Calculated properties

According to r²SCAN, Pd3Sn2Sb (Cmcm) has a magnetic moment per atom of 0.00 μB per atom.

According to r²SCAN, orthorhombic lithium metahafnate (Li2HfO3) (#65) has a magnetic moment per atom of 0.00 μB per atom.

According to r2SCAN+U+rVV10, monoclinic dibismuth tetroxide (BiO2) (#15) has a magnetic moment per atom of 0.00 μB per atom.

At the r²SCAN level, monoclinic TiIr3Al2 (#12) shows a magnetic moment per atom of 0.00 μB per atom.

According to r²SCAN, orthorhombic MnNi2 (#71) (remark: the magnetic order is undecided) has a magnetic moment per atom of 0.00 μB per atom.

According to HSE06, monoclinic Cu2In2TeS3 (#5) has a magnetic moment per atom of 0.00 μB per atom.

At the r2SCAN+rVV10 level, tetragonal ZnIn2SnP4 (#82) shows a magnetic moment per atom of 0.00 μB per atom.

At the r²SCAN level, hexagonal PrPd2Ga3 (#191) (remark: 4f moments left out) shows a magnetic moment per atom of 0.00 μB per atom.